At the PBEsol level, substitutional Mg on the Ag site (next to 12 Ag) in Ag7Ni (Fm-3m) (site fraction 1/28) shows an average DOS within approximately ±0.4 eV of the Fermi level of 0.368 states/eV per atom. According to r2SCAN, substitutional Re on the Mo site in B2MnMo4Si (Fmmm) (site fraction 1/16) (remark: not the ground state) has an average DOS within approximately ±0.4 eV of the Fermi level of 0.533 states/eV per atom, a spin polarization near EF of 17.63 %, a total spin moment ms of the cell of 11.25 μ_B and a maximum site-projected spin moment of 2.761 μ_B. According to PBEsol, CFeLaN (P4/nmm) has an average DOS within approximately ±0.4 eV of the Fermi level of 0.420 states/eV per atom. At the MS-PBEl level, Pu2Rh9Ta (P-3m1) (remark: doubtful: a missing or small moment may come from starting with too little spin, or none) shows an average DOS within approximately ±0.4 eV of the Fermi level of 2.600 states/eV per atom. At the PBEsol level, AuBiPd14 (P4/mmm) shows an average DOS within approximately ±0.4 eV of the Fermi level of 1.369 states/eV per atom. According to SG4, substitutional As on the Si site (next to 3 Pd, 1 Si and 5 Ti) in PdSi2Ti2 (C2/m) (site fraction 1/12) has an average DOS within approximately ±0.4 eV of the Fermi level of 0.607 states/eV per atom. At the rVV10 level, substitutional Ta on the W site in MoReS8W2 (Imm2) (site fraction 1/4) (remark: doubtful: the average over energy may be far from the value at the Fermi level itself, and can even change the other way) shows an average DOS within approximately ±0.4 eV of the Fermi level of 0.341 states/eV per atom. At the SOGGA level, a neutral Te-on-Mn antisite in Ag2MnGeTe4 (I-42m) (32-atom cell) shows an average DOS within approximately ±0.4 eV of the Fermi level of 0.329 states/eV per atom, a spin polarization near EF of 4.18 %, a total spin moment ms of the cell of 12.86 μ_B and a maximum site-projected spin moment of 3.913 μ_B. According to MS2, substitutional Pd on the Ag site in AgZr3 (Pm-3n) (25% Pd-doped) has an average DOS within approximately ±0.4 eV of the Fermi level of 1.140 states/eV per atom. According to r2SCAN, a neutral F-site vacancy (2-fold site) in CuF3Tl (I4/mcm) (30 atoms per supercell) has an average DOS within approximately ±0.4 eV of the Fermi level of 0.300 states/eV per atom. At the BEEF-vdW level, Sr6Au9Ag3Al10Cd2 (P1) (middle pair) shows an average DOS within approximately ±0.4 eV of the Fermi level of 0.477 states/eV per atom. At the r2SCAN level, a neutral Nb-site vacancy (site 1 of 4) in C3Nb4Ta2 (Cm) (27 atoms per supercell) shows an average DOS within approximately ±0.4 eV of the Fermi level of 0.441 states/eV per atom. According to PBEsol, substitutional Ru on the vanadium site (site 1 of 3) in pentavanadium octasulfide (V5S8) (C2/m) (site fraction 1/10) has an average DOS within approximately ±0.4 eV of the Fermi level of 0.622 states/eV per atom, a spin polarization near EF of 10.66 %, a total spin moment ms of the cell of 1.534 μ_B and a maximum site-projected spin moment of 1.311 μ_B. At the r2SCAN level, a neutral Au-site vacancy in AuInNi2Sb (P3m1) (45 atoms per supercell) shows an average DOS within approximately ±0.4 eV of the Fermi level of 0.437 states/eV per atom. According to PBEsol, Pb substituting for Ni in LaNiO3 (R-3c) (1 in 8) has an average DOS within approximately ±0.4 eV of the Fermi level of 0.336 states/eV per atom. At the HSE06 level, LuLi3Ag2 (C2/m) shows an average DOS within approximately ±0.4 eV of the Fermi level of 0.455 states/eV per atom. According to r2SCAN, a neutral Mo vacancy in Sc2MoGa5 (I4mm) (32-atom cell) has an average DOS within approximately ±0.4 eV of the Fermi level of 0.399 states/eV per atom. At the BLYP level, BaP4Pd2 (I4/mmm) shows an average DOS within approximately ±0.4 eV of the Fermi level of 0.277 states/eV per atom. According to HSE06, a neutral Cu-site vacancy (site 4 of 4) in Cu9Pd2Pt (P4/mmm) (48 atoms per supercell) has an average DOS within approximately ±0.4 eV of the Fermi level of 0.244 states/eV per atom. At the BEEF-vdW level, neutral antisite In on the Ag sublattice (site 4 of 5) in Ag12Au3In (P4/mmm) (32 atoms per supercell) shows an average DOS within approximately ±0.4 eV of the Fermi level of 0.272 states/eV per atom. At the HSE06 level, substitutional Ag on the Ni site (next to 2 Ir and 10 Ni) in IrNi7 (Fm-3m) (site fraction 1/28) shows an average DOS within approximately ±0.4 eV of the Fermi level of 0.294 states/eV per atom, a spin polarization near EF of -28.40 %, a total spin moment ms of the cell of 28.08 μ_B and a maximum site-projected spin moment of 1.137 μ_B. According to r2SCAN, a neutral Si interstitial in Ba3Ga4Si2 (C2/m) (27 atoms per supercell) has an average DOS within approximately ±0.4 eV of the Fermi level of 0.384 states/eV per atom. At the HSE12 level, Cd substituting for In in Mg5Zn2In (Fmmm) (1 in 4) shows an average DOS within approximately ±0.4 eV of the Fermi level of 0.304 states/eV per atom. At the HSE06 level, substitutional Zn on the Fe site in Co3FeNi3Pt (R-3m) (site fraction 1/4) shows an average DOS within approximately ±0.4 eV of the Fermi level of 0.284 states/eV per atom, a spin polarization near EF of -35.02 %, a total spin moment ms of the cell of 44.78 μ_B and a maximum site-projected spin moment of 3.370 μ_B.